Calculated properties

Crystal  Space group  Functional  ΔH<sub>f</sub> [eV per atom]
Al<sub>7</sub>Sb<sub>5</sub>As<sub>2</sub>  R3m, No. 160  r2SCAN meta-GGA  -0.33